First-principles data

According to PBEsol+SOC, Co3Ni5 (space group P4/mmm) (on the lattice of Co3Cu5) has an electronic DOS in a window of about ±0.2 eV centered on the Fermi energy of 1.078 states/eV per atom, a highest spin magnetic moment among all atomic sites of 1.749 Bohr magnetons and a maximum magnitude of the site-projected orbital moment of 0.085 Bohr magnetons.
According to HSE12s, BaCa2NP (space group P4/mmm) (at 4.5 GPa) has an atomic volume of 22.9 Å³/atom.
According to DFT (LDA), CdMnS2 (space group Cm) (-0.5% biaxial strain in the (100) plane) has a total magnetic moment per atom of 0.00 μB per atom.
At the r2SCAN+D3(BJ) level, sudovikovite (platinum diselenide) (+2.25% biaxial strain in the (0001) plane) shows a frequency of the lowest Γ-point optical mode (negative values denote imaginary frequencies) of 168.4 cm-1.
At the DFT (LDA) level, MnMoIr6 (space group P-6m2) (spins parallel) shows a total magnetic moment per atom of 0.26 μB per atom.
According to evGW0@PBEsol, Cu4AlGa3O8 (space group P1) has a calculated energy gap of 1.10 eV.
According to LAK, Ta2Mn (space group I4/mmm) has an electronic DOS in a window of about ±0.2 eV centered on the Fermi energy of 0.322 states/eV per atom and a Fermi-surface average of vF of 6.239 10⁵ m/s.
At the DFT (LDA) level, Cd2Mn2SeTe3 (space group P3m1) shows a calculated energy gap of 0.18 eV.
According to PET-OMat-S (machine-learned potential), PdCoAu6 (space group I4/mmm) has an elastic stiffness coefficient c44 of 32.23 GPa, a polycrystalline Poisson's ratio ν (Hill average) of 0.424, a longitudinal wave speed cL in a polycrystal of 3.166 km/s, a polycrystalline shear wave velocity of 1.150 km/s and a θD^el of 151.6 K.
According to LDA+U, NiF3 (space group Pm-3m) (remark: doubtful) has a spin polarization around the Fermi energy of 87.63 % and a highest spin magnetic moment among all atomic sites of 1.310 Bohr magnetons.
According to LAK, H4SnNBr3 (space group R3) has a calculated Eg^dir of 2.792 eV.
According to PET-OMat-S (machine-learned potential), Ti4PdCu (space group Cmmm) has a θD^el of 322.5 K.
At the EAM (force field) level, Ti2Co3NiAl10 (space group Amm2) (+1.6% uniaxial strain along [010], other dimensions held) (remark: doubtful: it relaxed to a cell whose proportions differ from the given one's by over 8%) shows an energy relative to the unstrained structure of 1.678 meV atom⁻¹ and a longitudinal stress in uniaxial tension (+) or compression (−) of 2.138 GPa.
At the DFT (PBEsol) level, Pb4Hf3O10 (space group I4/mmm) shows a CBM effective mass of 0.38 m_e.
According to BEEF-vdW, Hf4ZnIn3 (space group I4/mmm) has a ΔHf of -0.10 eV atom⁻¹.
At the DFT (LDA) level, Ti2Ta2Se7Te (space group Pm) (remark: doubtful: it includes the strain energy of another functional's geometry) shows a ΔHf of -0.92 eV atom⁻¹.